crystal	space group	system	experiment	method	polycrystalline longitudinal sound velocity [km s⁻¹]	shear sound speed (polycrystalline) [km s⁻¹]	Debye temperature derived from elastic moduli [K]
cubic perovskite lead(II) zirconate	-	-	-	MACE-MPA-0 (machine-learned potential)	5.786	3.088	417.4
gold	-	-	longitudinal speed of sound = 3.24 km/s (approximate), transverse speed of sound = 1200 m/s (293 K, hard-drawn), Debye temperature = 170 K (fcc)	EAM (force field)	3.254	1.196	157.2
rock-salt InN	Fm-3m	-	InN (wurtzite, P63mc): Debye temperature = 660 K (calorimetric, calorimetry)	PBE	5.909	3.396	477.8
Ti<sub>2</sub>LaBaO<sub>6</sub>	Fm-3m	-	-	SevenNet-0 (machine-learned potential)	6.503	3.489	496.7
dipotassium telluride	Fm-3m	-	-	PET-OMat-S (machine-learned potential)	2.998	1.670	153.9
galena (lead monosulfide)	-	at 4 GPa	PbS (Fm-3m) at ambient pressure: transverse speed of sound = 1900 m/s, or 1.9 km/s (300 K, ultrasonic pulse-echo); PbS (cubic NaCl, Fm-3m) at ambient pressure: Debye temperature = 225 K (calorimetric, three-dimensional Debye fit, 50 K to room temperature); PbS (galena, Fm-3m) at ambient pressure: longitudinal speed of sound = 3.77 km/s (mean value for mineral)	PET-OMat-S (machine-learned potential)	3.628	1.884	213.8
In<sub>2</sub>RuLi	Fm-3m	-	-	PET-OMat-S (machine-learned potential)	4.156	2.138	275.2
MoIrSi	F-43m	-	-	PET-OMat-S (machine-learned potential)	5.447	2.489	326.5